Calculated properties

gallium antimonide (110)/La2TiO5 (001) / r²SCAN+rVV10 / work of separation (WoS): 0.776 J m⁻² / shortest nearest-neighbor distance across the interface: 1.85 Å / interfacial dipole energy: 1.50 eV
rubidium sulfide (111)/beryllium sulfide (110) / r²SCAN+rVV10 / work of separation (WoS): 0.371 J m⁻² / shortest nearest-neighbor distance across the interface: 2.00 Å / interfacial dipole energy: -1.94 eV